Simulation summary

Crystal & Space group & Method & Remark & Bulk modulus [GPa] \\
\hline
In$_7$P$_2$As$_3$Sb$_2$ & #160 & PBEsol & - & 53 \\
Cu$_2$GeS$_3$ & #36 & PET-OMat-S (machine-learned potential) & - & 73 \\
Ga2SbBi & P-4m2 & r2SCAN & - & 47 \\
delafossite AgAlO2 & R-3m & r2SCAN & - & 176 \\
intermetallic Y$_2$Cu$_2$Ga & #65 & HSE06 & - & 74 \\
MoRu4Co & R3 & PBEsol & - & 321 \\
BeZn3S4 & Amm2 & SevenNet-0 (machine-learned potential) & - & 75 \\
SnPbTi$_2$O$_6$ (tin lead titanium oxide) & #99 & MACE-MPA-0+D3(BJ) (machine-learned potential) & - & 61 \\
B2 MgSc & #221 & r2SCAN & - & 53 \\
intermetallic CaLaAuGa & #216 & HSE06 & - & 55 \\
TiPtSSe$_3$ & #6 & rVV10 & - & 43 \\
Zr$_5$GeTa$_2$C$_2$ & #139 & PBEsol & - & 150 \\
intermetallic Y$_4$PdZn$_2$Al & #166 & PBEsol & - & 74 \\
intermetallic RbIn$_2$ & #74 & PBEsol & - & 23 \\
In$_2$Ga$_2$P$_3$Bi & #35 & PBEsol & - & 61 \\
intermetallic TiRuNiAl & #99 & PBEsol & - & 199 \\
intermetallic AuFe$_2$Zn & #123 & PET-OMat-S (machine-learned potential) & - & 133 \\
KGaSnS$_4$ (potassium gallium tin sulfide) & #82 & PET-MAD-S 1.6 (machine-learned potential) & - & 21 \\
intermetallic HfRhPt & #44 & PET-OMAD-S (machine-learned potential) & - & 194 \\
Sc$_2$CSb & #194 & MACE-MPA-0 (machine-learned potential) & - & 90 \\
Cu$_2$InO$_4$ (copper indium oxide) & #88 & PBEsol & doubtful & 171 \\
Mo$_2$TiC$_3$ (molybdenum titanium carbide) & #139 & PET-OMAD-S (machine-learned potential) & - & 295 \\
VNb$_3$C$_2$P$_2$ & #156 & PET-MAD-S 1.6 (machine-learned potential) & - & 215 \\
Ra$_4$Sr$_2$Se$_5$S & #12 & r2SCAN & - & 39 \\
YAlSi$_2$O$_7$ & #5 & PBEsol & - & 158 \\
intermetallic Co$_2$Ir$_2$Ni & #8 & PBEsol & - & 282 \\
CaMg5Sb4 & P-3m1 & PBEsol & - & 44 \\
intermetallic Mg$_2$CoZn$_2$Ag & #12 & PBEsol & - & 98 \\
RbKCl$_2$F$_2$ & #63 & PBEsol & - & 22 \\
intermetallic Eu$_2$Bi$_3$ & #71 & PBEsol & - & 43 \\
MgZn$_2$P$_2$ (magnesium zinc phosphide) & #164 & PET-OMat-S (machine-learned potential) & - & 68 \\
Y$_2$Ni$_4$Ge$_2$SbAs & #38 & HSE06 & - & 122 \\